We ran r2SCAN+rVV10 shifted to the HSE06 gap on C16H12N2O4PbS (P-1, no. 2) and found that its onset of direct absorption at 1 per μm is 3.11 eV, its theoretical onset above band gap is 0.03 eV, its onset of direct absorption at 10 per μm is 4.02 eV, its direct absorption at 589 nm is 0.00 per μm and its efficiency of an ideal solar cell 0.5 μm thick by direct absorption is 2.7 %.
We ran r2SCAN+rVV10 on Rb3Np2PuSe6 (C2/m) and found that its mean Bader charge (Rb) is 0.79 e, its mean Bader charge (Np) is 1.81 e, its mean Bader charge (Pu) is 1.73 e and its mean Bader charge (Se) is -1.28 e.